Compound & System & Method & Remark & Quadrupole coupling C_Q of ¹⁷O [MHz] & Field-gradient asymmetry η \\
\hline
a-InGaZnO (In:Ga:Zn = 1:3:6) & O atom (of a hydroxyl; neighbours Ga at 1.89 Å (which has 4 O), Zn at 2.00 Å (4 O); H at 0.969 Å; 0.97 Å from the defect) at interstitial H (charge +1; as a hydroxyl; nearest metals Ga at 2.4 Å, Zn at 2.4 Å, Ga at 2.6 Å, In at 2.9 Å and Ga at 3.1 Å) & LAK on r2SCAN geometries & such values missed their lab check; a learned potential made the glass & -6.87 & 0.62 \\